First-principles data

Within r2SCAN+rVV10//rev-vdW-DF2, CH₂C(C)CHO* dissociation to CH₂C(C)CO* + H* at the (10-15) surface of ruthenium (remark: the same calculation in rev-vdW-DF2 missed its lab check) is found to have a transition-state energy relative to the adsorbed reactant of 0.43 eV.
Within rev-vdW-DF2, the reaction Mo(cyclo[C(CHCH3)CHCHCHCH])(EtCp)* → Mo(EtCp)* + cyclo[C(CHCH3)CHCHCHCH]* on Mo(110) (remark: this method missed its lab check) is found to have a transition-state energy relative to the adsorbed reactant of 0.56 eV.